Simulation summary

Cl1 Cu1 La1 Nb2 O7 (No. 123) by PET-OMat-S (machine-learned potential) -> volume per atom 15.2 A^3/atom
H6SeSBr2 (R3m), -1% biaxial strain in the (0001) plane by r2SCAN+D3(BJ) (remark: doubtful: it relaxed to a cell whose proportions differ from the given one's by over 8%) -> calculated lowest direct band-gap energy E_dir 4.766 eV
Ba1 Ca1 Mo2 O8 (No. 82) by SevenNet-l3i5 (machine-learned potential) -> minimum optical phonon frequency ω_min at the Γ point (imaginary modes negative) 71.92 cm^-1
SeO2Cl2 (Fdd2), at 2 GPa by rev-vdW-DF2 -> volume per atom 19.9 A^3/atom
Pb1 Pt7 (No. 225), (110) in-plane biaxial strain of -1% by PBEsol (remark: doubtful: the average over energy may be far from the value at the Fermi level itself, and can even change the other way) -> density of states N(E) averaged over approximately EF ± 0.2 eV 1.122 states/eV per atom
SnTiH6 (Fm-3m) by LDA -> elastic stiffness constant C44 1.35 GPa, maximum site-projected spin moment 1.282 μ_B, polycrystalline Poisson's ratio ν (Hill average) 0.340
Cd5 S4 Se1 (No. 160), (0001) in-plane biaxial strain of +1% by r2SCAN -> hole effective mass (harmonic mean over directions) 0.394 m0, E_strain 1.282 meV/atom, half-trace of the in-plane stress tensor (compression negative) 0.946 GPa
Cu1 In1 Pd2 (No. 225) by LDA (VWN) -> calculated E_gap 0.00 eV
HfV6Mn2 (C2/m) by HSE06 -> volume per atom 13.3 A^3/atom
MgZn4SSe4 (R3m) by PBEsol -> calculated lowest direct band-gap energy E_dir 1.389 eV
AgCd6Sn (P4/mmm) by PET-MAD-S 1.6 (machine-learned potential) -> volume per atom 21.4 A^3/atom
Al1 Cu2 Ni2 Ti3 (No. 25) by PBEsol -> density of states N(E) averaged over approximately EF ± 0.2 eV 0.960 states/eV per atom
Cu2 Hg1 S1 Sn1 Te3 (No. 8), +2% [010] uniaxial strain by LDA -> calculated E_gap 0.00 eV
Cr2 Fe1 Ni2 Pt1 (No. 99) by MS1 -> total magnetic moment per atom 0.95 Bohr magnetons per atom
Cl6 K1 Na1 Sr2 (No. 146), +0.75% [11-20] uniaxial strain by HSE06 -> calculated lowest direct band-gap energy E_dir 6.648 eV, E_strain 0.087 meV/atom, uniaxial stress σ (positive in tension) 0.155 GPa
Ni4 Pt1 (No. 139) by SevenNet-l3i5 (machine-learned potential) -> compression modulus 231 GPa
K2Na2PoS (P4/nmm) by PBEsol -> minimum optical phonon frequency ω_min at the Γ point (imaginary modes negative) 21.56 cm^-1, mean clamped-ion dielectric constant 4.499, long-wavelength refractive index n∞ averaged over polarisation directions 2.121
Al1 Ge2 O6 Ta1 (No. 148), R-3 site ordering, fraction of unlike pairs = 100% by r2SCAN+rVV10 (remark: doubtful: it includes the strain energy of another functional's geometry) -> energy difference ΔE with respect to the R3 ordered configuration 0.100 meV/atom
Au1 Cu1 Pt1 Sc1 (No. 47) by HSE12s -> calculated E_gap 0.00 eV
Co2 Sn1 Ti1 (No. 123) by r2SCAN -> minimum optical phonon frequency ω_min at the Γ point (imaginary modes negative) 134.9 cm^-1
Li4 O5 U1 (No. 87), (001) in-plane biaxial strain of +1.5% by r2SCAN -> volume per atom 10.2 A^3/atom
Al5 As4 P1 (No. 166), +1.2% [0001] uniaxial strain by r2SCAN -> volume per atom 17.8 A^3/atom
Al4 Co1 Ru3 (No. 139), (110) in-plane biaxial strain of +0.5% by revTPSS -> calculated E_gap 0.00 eV
Ba2CaRuSe6 (I4/m) by r2SCAN -> density of states N(E) averaged over approximately EF ± 0.2 eV 0.352 states/eV per atom, maximum site-projected spin moment 0.000 μ_B
CrSbBi (C2/m), on the lattice of MoSbBi by TM -> density of states N(E) averaged over approximately EF ± 0.2 eV 0.768 states/eV per atom
Al1 Mo4 (No. 87) by PBEsol -> elastic stiffness constant C33 390.7 GPa, elastic stiffness constant C44 125.1 GPa, polycrystalline Poisson's ratio ν (Hill average) 0.294, longitudinal wave velocity of the polycrystalline aggregate 6.564 km s⁻¹, aggregate shear-wave velocity VS 3.546 km s⁻¹, Debye temperature ΘD from the average sound velocity 476.3 K
C4H9N (P21/c), +4.5% shear strain between [100] and [010] by rVV10 (remark: doubtful: the cell isn't fully relaxed) -> me* 1.31 m0
Ag5FCl4 (I4/mmm) by PBE0 -> calculated E_gap 2.55 eV
Cu1 Pt1 Zr4 (No. 97), under biaxial strain of +2% in the (100) plane, other dimensions fixed by EAM (force field) -> E_strain 11.32 meV/atom, half-trace of the in-plane stress tensor (compression negative) 4.396 GPa
SrCa3O4 (Pm-3m) by PBEsol+D3 -> calculated E_gap 3.19 eV
Ag1 Ca1 Ge1 (No. 194) by PBEsol -> elastic stiffness constant C33 56.51 GPa, elastic stiffness constant C44 38.79 GPa, polycrystalline Poisson's ratio ν (Hill average) 0.230, longitudinal wave velocity of the polycrystalline aggregate 4.416 km s⁻¹, aggregate shear-wave velocity VS 2.615 km s⁻¹, Debye temperature ΘD from the average sound velocity 312.9 K
Au1 Ni8 Pd1 V2 (No. 115) by MACE-MPA-0 (machine-learned potential) -> Voigt–Reuss–Hill shear modulus 89.19 GPa, Hill-averaged Young's modulus 234.6 GPa, elastic stiffness constant C11 339.4 GPa, elastic stiffness constant C12 136.5 GPa, elastic stiffness constant C13 161.1 GPa, elastic stiffness constant C33 309.3 GPa